compound & space group & system & theory & remark & result \\
\hline
monoclinic HfO2 & P21/c & interstitial N, net spin 1 μB at charge +2 and 0 μB at charge +1 & DFT-HSE06 & such values missed their lab check & FWHM at 0 K of the luminescence from electron capture by a centre of charge +2 0.46 eV \\
monoclinic zirconium(IV) oxide & - & Re(Zr), net magnetization 3 μB (q = 0), 2 μB (q = -1) & DFT-HSE06 & the host also self-traps holes; such values missed their lab check & emission FWHM at 0 K for hole capture in charge state -1 0.54 eV \\
corundum (aluminum(III) oxide) & - & Sb(Al), net magnetization 0 μB (q = +2), 1 μB (q = +1) & HISS & one charge is never the lowest (negative U); such values missed their lab check & FWHM at 0 K of the luminescence from electron capture by a centre of charge +2 0.86 eV; emission FWHM at 0 K for hole capture in charge state +1 0.81 eV \\
hexagonal gallium mononitride & - & Ta(Ga), net magnetization 0 μB (q = +2), 1 μB (q = +1) & HISS & such values missed their lab check & emission FWHM at 0 K for hole capture in charge state +1 0.46 eV \\